Relaxed structures from a DFT study of SiBr3 adsorbed on Si-terminated Mo5Si3(110)

They can include metastable forms and reference structures, such as a clean host or a free molecule. Learned potentials proposed many of the starting structures, and made any amorphous part.

A slab (Br3Mo30Si25), relaxed in rev-vdW-DF2 with the first 21 atoms held:
58
Lattice="10.0396 0 0 -0.743 10.012 0 0 0 22.5" pbc="T T F"
Si 9.141 0.834 6
Si 7.344 2.503 6
Si 5.547 4.172 6
Si 3.75 5.84 6
Si 1.953 7.509 6
Si 0.156 9.178 6
Mo 6.842 0.161 7.01
Mo 1.4 1.508 7.01
Mo 3.248 3.498 7.01
Mo 7.846 4.845 7.01
Mo -0.346 6.835 7.01
Mo 4.251 8.183 7.01
Si 4.121 0.834 7.129
Si 0.527 4.172 7.129
Si 6.973 7.509 7.129
Mo 8.93 2.409 8.058
Mo 5.758 2.597 8.058
Mo 5.335 5.746 8.058
Mo 2.164 5.935 8.058
Mo 1.741 9.083 8.058
Mo 8.61 9.272 8.058
Si 0.776 0.839 9.386
Si 7.462 0.838 9.38
Mo 1.417 3.346 9.428
Si 3.877 4.166 9.38
Si 7.212 4.163 9.378
Mo -0.36 4.994 9.396
Mo 7.859 6.685 9.396
Si 0.286 7.516 9.38
Si 3.63 7.511 9.386
Mo 6.083 8.335 9.428
Mo 5.01 0.006 9.461
Mo 3.23 1.659 9.461
Mo 8.943 2.402 10.737
Mo 5.328 5.759 10.737
Mo 2.176 5.916 10.729
Mo 8.59 9.283 10.728
Mo 5.728 2.565 10.752
Mo 1.768 9.113 10.762
Si 0.443 4.249 11.745
Mo 7.835 4.833 11.715
Mo -0.341 6.841 11.72
Si 7.056 7.431 11.745
Mo 6.878 0.124 11.815
Mo 1.378 1.546 11.834
Mo 3.209 3.531 11.815
Mo 4.291 8.163 11.834
Si 4.111 0.824 11.859
Si 9.144 0.837 12.803
Si 7.334 2.513 12.779
Si 5.558 4.163 12.779
Si 3.752 5.843 12.803
Si 1.939 7.495 12.754
Si 0.142 9.162 12.754
Br 2.163 2.69 14.089
Br 5.373 9.031 14.089
Si 4.341 1.07 14.348
Br 2.16 9.534 15.404

A slab (Br3Mo30Si25), relaxed in rev-vdW-DF2 with the first 21 atoms held:
58
Lattice="10.0396 0 0 -0.743 10.012 0 0 0 22.5" pbc="T T F"
Si 9.141 0.834 6
Si 7.344 2.503 6
Si 5.547 4.172 6
Si 3.75 5.84 6
Si 1.953 7.509 6
Si 0.156 9.178 6
Mo 6.842 0.161 7.01
Mo 1.4 1.508 7.01
Mo 3.248 3.498 7.01
Mo 7.846 4.845 7.01
Mo -0.346 6.835 7.01
Mo 4.251 8.183 7.01
Si 4.121 0.834 7.129
Si 0.527 4.172 7.129
Si 6.973 7.509 7.129
Mo 8.93 2.409 8.058
Mo 5.758 2.597 8.058
Mo 5.335 5.746 8.058
Mo 2.164 5.935 8.058
Mo 1.741 9.083 8.058
Mo 8.61 9.272 8.058
Si 0.773 0.834 9.374
Si 7.455 0.821 9.409
Mo 3.244 1.654 9.423
Mo 1.415 3.356 9.423
Si 3.883 4.165 9.379
Si 7.217 4.17 9.379
Mo -0.353 4.996 9.424
Mo 7.855 6.693 9.426
Si 0.274 7.516 9.379
Si 3.639 7.525 9.386
Mo 5.012 0.015 9.456
Mo 6.09 8.334 9.452
Mo 8.944 2.427 10.694
Mo 5.771 2.555 10.749
Mo 5.344 5.775 10.723
Mo 2.162 5.939 10.704
Mo 1.764 9.095 10.725
Mo 8.575 9.279 10.743
Mo 1.457 1.536 11.71
Mo 3.258 3.485 11.73
Mo 7.866 4.889 11.72
Mo -0.366 6.835 11.734
Si 4.129 0.831 11.826
Si 0.535 4.18 11.831
Si 6.967 7.511 11.824
Mo 6.895 0.187 11.939
Mo 4.206 8.156 11.888
Si 9.246 0.925 12.749
Si 5.565 4.178 12.729
Si 3.736 5.785 12.742
Si 0.161 9.195 12.722
Si 7.416 2.588 12.763
Si 1.891 7.475 12.76
Si 4.262 8.533 14.331
Br 6.198 9.857 14.687
Br 2.731 9.833 15.413
Br 4.608 6.832 15.815

A slab (Br3Mo30Si25), relaxed in rev-vdW-DF2 with the first 21 atoms held:
58
Lattice="10.0396 0 0 -0.743 10.012 0 0 0 22.5" pbc="T T F"
Si 9.141 0.834 6
Si 7.344 2.503 6
Si 5.547 4.172 6
Si 3.75 5.84 6
Si 1.953 7.509 6
Si 0.156 9.178 6
Mo 6.842 0.161 7.01
Mo 1.4 1.508 7.01
Mo 3.248 3.498 7.01
Mo 7.846 4.845 7.01
Mo -0.346 6.835 7.01
Mo 4.251 8.183 7.01
Si 4.121 0.834 7.129
Si 0.527 4.172 7.129
Si 6.973 7.509 7.129
Mo 8.93 2.409 8.058
Mo 5.758 2.597 8.058
Mo 5.335 5.746 8.058
Mo 2.164 5.935 8.058
Mo 1.741 9.083 8.058
Mo 8.61 9.272 8.058
Mo 5.001 0.015 9.426
Si 0.787 0.848 9.41
Si 7.469 0.838 9.378
Si 3.859 4.158 9.386
Si 7.228 4.163 9.379
Mo -0.355 4.986 9.423
Mo 7.851 6.684 9.424
Si 0.279 7.511 9.374
Si 3.619 7.514 9.379
Mo 6.086 8.326 9.424
Mo 3.233 1.653 9.452
Mo 1.41 3.344 9.457
Mo 8.973 2.399 10.749
Mo 5.73 2.587 10.723
Mo 5.331 5.748 10.704
Mo 2.153 5.911 10.725
Mo 1.732 9.117 10.743
Mo 8.592 9.256 10.694
Mo 6.8 0.137 11.72
Mo 7.859 4.837 11.731
Mo -0.37 6.777 11.71
Mo 4.25 8.202 11.734
Si 4.119 0.839 11.824
Si 0.531 4.165 11.826
Si 6.965 7.5 11.831
Mo 1.378 1.453 11.94
Mo 3.271 3.545 11.888
Si 7.339 2.484 12.729
Si 5.601 4.189 12.741
Si 1.936 7.503 12.722
Si 0.073 9.066 12.749
Si 9.061 0.756 12.763
Si 3.779 5.904 12.76
Si 2.899 3.461 14.331
Br 1.723 1.433 14.687
Br 1.489 4.891 15.413
Br 4.62 3.241 15.816

A slab (Br3Mo30Si25), relaxed in rev-vdW-DF2 with the first 21 atoms held:
58
Lattice="10.0396 0 0 -0.743 10.012 0 0 0 22.5" pbc="T T F"
Si 9.141 0.834 6
Si 7.344 2.503 6
Si 5.547 4.172 6
Si 3.75 5.84 6
Si 1.953 7.509 6
Si 0.156 9.178 6
Mo 6.842 0.161 7.01
Mo 1.4 1.508 7.01
Mo 3.248 3.498 7.01
Mo 7.846 4.845 7.01
Mo -0.346 6.835 7.01
Mo 4.251 8.183 7.01
Si 4.121 0.834 7.129
Si 0.527 4.172 7.129
Si 6.973 7.509 7.129
Mo 8.93 2.409 8.058
Mo 5.758 2.597 8.058
Mo 5.335 5.746 8.058
Mo 2.164 5.935 8.058
Mo 1.741 9.083 8.058
Mo 8.61 9.272 8.058
Mo 5.008 0.017 9.424
Si 0.775 0.833 9.374
Si 7.475 0.828 9.379
Mo 3.242 1.66 9.424
Mo 1.409 3.357 9.423
Si 3.866 4.181 9.379
Si 7.235 4.186 9.386
Si 0.268 7.495 9.409
Si 3.625 7.505 9.379
Mo 6.093 8.328 9.425
Mo -0.356 4.999 9.456
Mo 7.861 6.69 9.451
Mo 8.94 2.432 10.725
Mo 5.763 2.594 10.704
Mo 5.364 5.756 10.724
Mo 2.121 5.945 10.749
Mo 1.759 9.1 10.694
Mo 8.62 9.238 10.742
Mo 6.845 0.14 11.734
Mo 1.423 1.566 11.71
Mo 3.234 3.506 11.73
Mo 4.294 8.206 11.72
Si 4.129 0.843 11.832
Si 0.522 4.179 11.825
Si 6.975 7.503 11.823
Mo 7.822 4.798 11.888
Mo -0.323 6.89 11.938
Si 9.157 0.84 12.722
Si 5.492 4.152 12.742
Si 3.754 5.858 12.729
Si 0.238 9.289 12.748
Si 7.314 2.438 12.761
Si 2.033 7.587 12.762
Si 8.191 4.886 14.331
Br 9.377 6.908 14.688
Br 9.592 3.449 15.415
Br 6.468 5.114 15.812

A slab (Br3Mo30Si25), relaxed in rev-vdW-DF2 with the first 21 atoms held:
58
Lattice="10.0396 0 0 -0.743 10.012 0 0 0 22.5" pbc="T T F"
Si 9.141 0.834 6
Si 7.344 2.503 6
Si 5.547 4.172 6
Si 3.75 5.84 6
Si 1.953 7.509 6
Si 0.156 9.178 6
Mo 6.842 0.161 7.01
Mo 1.4 1.508 7.01
Mo 3.248 3.498 7.01
Mo 7.846 4.845 7.01
Mo -0.346 6.835 7.01
Mo 4.251 8.183 7.01
Si 4.121 0.834 7.129
Si 0.527 4.172 7.129
Si 6.973 7.509 7.129
Mo 8.93 2.409 8.058
Mo 5.758 2.597 8.058
Mo 5.335 5.746 8.058
Mo 2.164 5.935 8.058
Mo 1.741 9.083 8.058
Mo 8.61 9.272 8.058
Mo 5 0.006 9.377
Si 0.778 0.85 9.441
Si 7.483 0.842 9.381
Mo 3.234 1.664 9.408
Si 3.862 4.179 9.38
Si 7.231 4.162 9.379
Mo -0.348 4.987 9.432
Mo 7.853 6.687 9.428
Si 0.267 7.521 9.385
Si 3.618 7.501 9.378
Mo 6.087 8.325 9.418
Mo 1.418 3.348 9.459
Mo 5.718 2.6 10.713
Mo 5.338 5.761 10.717
Mo 2.16 5.896 10.749
Mo 1.729 9.109 10.742
Mo 8.97 2.396 10.794
Mo 8.591 9.281 10.778
Mo 6.693 0.118 11.679
Si 4.142 0.776 11.718
Mo 7.873 4.862 11.719
Mo -0.36 6.799 11.728
Mo 4.23 8.175 11.723
Mo 3.281 3.532 11.824
Si 0.508 4.165 11.832
Si 6.963 7.502 11.824
Mo 1.481 1.55 12.013
Si 7.264 2.487 12.702
Si 1.928 7.495 12.749
Si 5.601 4.23 12.758
Si 3.773 5.876 12.808
Si 0.163 9.15 12.758
Si 8.813 0.661 12.864
Br 3.029 2.327 14.118
Si 0.281 1.548 14.307
Br 9.693 3.475 15.327
Br 0.844 0.196 16.034
